AlGaSc₂O₆ (space group Cm)
functional: SCAN
mean electron mass: 0.62 m_e

GaInBi₂O₆ (space group P-6m2)
functional: GGA-PBEsol
mean electron mass: 0.38 m_e

LaScHf2O7 (space group C2/c), C2 order with 33% unlike pairs
functional: r²SCAN
mean electron mass: 0.58 m_e

silver niobium oxide (space group Fd-3m)
functional: r²SCAN
mean electron mass: 0.46 m_e

Al₅Ga₃As₈ (space group P3m1), +2.4% biaxial strain in the (11-20) plane
functional: GGA-PBE
mean electron mass: 0.05 m_e

MoWSe₃Te (space group P3m1), -2.4% biaxial strain in the (0001) plane
functional: r2SCAN+D3(BJ)
mean electron mass: 0.55 m_e

lead titanium oxide (space group Amm2), on the lattice of BaTiO3
functional: RPBE
remark: doubtful
mean electron mass: 1.22 m_e

Zn₃SSeTe (space group P3m1), +1.5% biaxial strain in the (0001) plane, other dimensions held
functional: GGA-PBE
mean electron mass: 0.09 m_e